Calculated properties

Within optPBE-vdW, La2BiTe (I41/amd) (remark: without LO-TO splitting) is found to have a top zone-centre optical mode of 132 cm^-1.